Sr2YCu3O6, (101) film, about 11 Å thick (on the ordered crystal's own axes), with Ag for the outermost Cu / PBEsol (remark: doubtful) / density of electronic states g(E) within roughly 0.2 eV on either side of the Fermi level: 0.326 states/eV per atom
Sc2Mn2Ga2C (space group C2/m, No. 12), (100) face, 8.7 Å film / r²SCAN+rVV10 (remark: doubtful: it includes the strain energy of another functional's geometry) / specific surface energy: 1.62 J/m2
CsK2Au3C6 (space group C2/m, No. 12) / WC / conduction-band effective mass: 0.45 m₀
Ba2Pt3 (space group C2/c, No. 15), neutral missing Pt atom (VPt) (site 1 of 2), 30-atom cell, Ba-rich / r²SCAN+SOC (remark: doubtful: it includes the strain energy of another functional's geometry) / defect formation enthalpy ΔHf: 0.41 eV
VMo4Si10 (space group I4/mmm, No. 139), Sb atom occupying a Si lattice site (Sb_Si) (site 5 of 5), 10% Sb / optB88-vdW / density of electronic states g(E) within roughly 0.4 eV on either side of the Fermi level: 0.200 states/eV per atom
Hf2CoSn (space group P21/m), (010) surface, 5.4 Å film / r2SCAN / density of electronic states g(E) within roughly 0.2 eV on either side of the Fermi level: 0.682 states/eV per atom
zinc cyanamide (space group I-42d, No. 122), Cd atom occupying a Zn lattice site (CdZn), 1 in 12 / r²SCAN+D4 / energy of substitution: 0.81 eV
Sc3ZrO (space group Cm), neutral Zr vacancy (13-fold site), 30-atom cell, from the pure elements / r2SCAN / defect formation enthalpy ΔHf: 2.08 eV
Ba4Ga2O (space group P2_1/m, No. 11), Al atom occupying a Ga lattice site (AlGa) (7-fold site), 1 in 8 / PET-OMat-S (machine-learned potential) / energy of substitution: 0.46 eV
V4NiGaC2 (space group P-6m2, No. 187), Sn atom occupying a Ga lattice site (Sn_Ga), 1 in 4 / r2SCAN / density of electronic states g(E) within roughly 0.4 eV on either side of the Fermi level: 0.608 states/eV per atom
SrRhCoAs2 (space group I-4m2, No. 119), (100) face, 5.9 Å film / r2SCAN / density of electronic states g(E) within roughly 0.2 eV on either side of the Fermi level: 0.651 states/eV per atom
NbMo8 (space group I4/mmm) / HSE06 / density of electronic states g(E) within roughly 0.4 eV on either side of the Fermi level: 0.414 states/eV per atom
Sc6IrTe2 (space group P31m, No. 157), P atom occupying a Te lattice site (PTe), 1 in 12 / LDA (remark: doubtful: it includes the strain energy of another functional's geometry) / energy of substitution: -0.35 eV
Ga2Al4P3As3 (space group Pmm2, No. 25), In atom occupying a Ga lattice site (InGa) (next to 2 As and 2 P), 1 in 4 / HSE06 / computed max. energy gap near EF: 2.023 eV / computed HOMO-LUMO gap: 2.023 eV
CrAlSe3 (space group Cmc2_1, No. 36), neutral native Cr interstitial (Cr_i), 30-atom cell / r²SCAN+rVV10 / net spin magnetic moment per cell: 24 μ_B / largest single-site spin moment (m_max): 3.842 μ_B
Ca2NiCuSn4 (space group Amm2), (010) surface, 6.5 Å film / HSE06 / work function: 3.77 eV
Mn4CoNiAl2 (space group P-4m2, No. 115) / PBEsol+DMFT / largest long-lived d-shell local moment in the paramagnetic state: 2.473 μ_B / max. instantaneous d moment: 2.924 μ_B
IrPdGe (space group P4/nmm, No. 129) / PBEsol / cell volume per atom: 15.4 Å3/atom
Sc3Cu3SiGe2 (space group P31m, No. 157) / LDA / density of electronic states g(E) within roughly 0.4 eV on either side of the Fermi level: 0.251 states/eV per atom
Hf5IrGa2 (space group Fmmm, No. 69), neutral missing Ir atom (VIr), 32-atom cell, from the pure elements / HSE06 (remark: doubtful: it includes the strain energy of another functional's geometry) / defect formation enthalpy ΔHf: 4.21 eV
Hf2Ga2Al (space group Fdd2, No. 43), (100) face, 7.0 Å film / r2SCAN / work function: 4.05 eV
CuNiIrS4 (space group Imma), Nb substituting for Ir, 1 in 4 / r2SCAN / density of electronic states g(E) within roughly 0.4 eV on either side of the Fermi level: 0.389 states/eV per atom
Ca3LaAl8 (space group R3m, No. 160), Ta atom occupying a Ca lattice site (TaCa) (next to 12 Al, 3 Ca and 1 La), 8.33% Ta / r2SCAN / unit-cell edge length a: 5.627 Å / c lattice constant: 27.61 Å / ⟨dNN⟩ (dopant site, 16-fold coordination): 3.244 Å / atomic volume change ΔΩ/Ω0: -2.357 %
B24AuSi7 (space group P1, No. 1), middle pair / LDA (remark: doubtful: it includes the strain energy of another functional's geometry) / pair interaction energy E_int (negative values indicate attraction): -0.909 eV
Cs2SeCl6 (space group Fm-3m), (110) surface, 10.9 Å film / HSE06 / computed electronic band gap: 3.59 eV
HfFePd6 (space group P63/mmc), Pt substituting for Pd (site 2 of 2), 1 in 24 / PET-OMat-S (machine-learned potential) / energy of substitution: -0.25 eV
CrPdP (space group P-62m, No. 189), (10-10) face, 21.9 Å film / HSE06 / work function: 4.38 eV
Mn2ZrGe2 (space group I4/mmm, No. 139), (100) face, 3.8 Å film / r2SCAN / density of electronic states g(E) within roughly 0.2 eV on either side of the Fermi level: 0.432 states/eV per atom / spin polarization around the Fermi energy: 21.73 % / largest single-site spin moment (m_max): 4.069 μ_B
AuZn5 (space group P2_1/m, No. 11), (010) face, 8.0 Å film / HSE12s / work function: 3.72 eV
Ba3Ir4Ge16 (space group Fmmm, No. 69), Ca atom occupying a Ba lattice site (CaBa) (18-fold site), 1 in 6 / r2SCAN / unit-cell edge length a: 9.245 Å / cell length b: 9.248 Å / c lattice constant: 22.35 Å / ⟨dNN⟩ (dopant site, 18-fold coordination): 3.480 Å / atomic volume change ΔΩ/Ω0: -0.731 %
ordered TiPdIn0.5Ga0.5 (space group P-6m2, No. 187), Mg atom occupying a Ti lattice site (MgTi), 1 in 12 / PBEsol / density of electronic states g(E) within roughly 0.4 eV on either side of the Fermi level: 0.648 states/eV per atom
Ta2NbMoCo2 (space group Fmm2, No. 42) / r2SCAN / density of electronic states g(E) within roughly 0.4 eV on either side of the Fermi level: 0.889 states/eV per atom